Simulation summary

Compound & Symmetry & Case & Theory & Remark & Result \\
\hline
demicheleite-(Br) (BiSBr) & Pnma & Se substituting for Br, 1 in 8 & PBE0@PBE & - & calculated electronic gap between occupied and empty levels 1.634 eV; total magnetization of the cell 1 μB; largest atomic spin magnetic moment 0.316 μB \\
InGa4Bi & P6/mmm & (11-20) surface, 9.5 Å film & vdW-DF3-opt2 & doubtful & DOS within ~0.2 eV of E$_{F}$ 0.381 states/eV per atom \\
monoclinic CsKAgSb & P2$_{1}$/m, monoclinic & neutral vacancy on the Sb sublattice (V$_\text{Sb}$), relative to the pure elements, supercell of 32 atoms & BEEF-vdW & doubtful: it includes the strain energy of another functional's geometry & E$_{form}$ 2.67 eV \\
TiV2N & P4/nmm & (100) surface, 7.5 Å film & DFT-r2SCAN & - & DOS within ~0.2 eV of E$_{F}$ 0.916 states/eV per atom \\
cubic ThPdPb & F-43m, cubic & neutral vacancy on the Th sublattice (V$_\text{Th}$), simulation box of 24 atoms & DFT-r2SCAN & - & avg. 1NN radial relaxation around the defect (+ outward, − inward) 0.112 Å; maximum host-atom displacement 0.143 Å \\
tetragonal Nb$_{5}$W$_{2}$ & I4/mmm, tetragonal & - & PET-OMat-S (machine-learned potential) & - & elastic tensor component C$_{44}$ 12.75 GPa; ν$_{H}$ 0.431; polycrystalline longitudinal elastic wave velocity v$_{l}$ 4.605 km/s; transverse sound velocity v$_{t}$ of the polycrystalline aggregate 1.601 km/s; Debye temperature from elastic wave velocities 208.3 K \\
VIrCo & P63/mmc & - & DFT-HSE06 & - & DOS within ~0.4 eV of E$_{F}$ 0.473 states/eV per atom \\
cubic WO$_{3}$ & - & substitutional Ag on the W site (Ag$_\text{W}$), 1/8 substitution & DFT-r2SCAN & - & energy of substitution 13.71 eV \\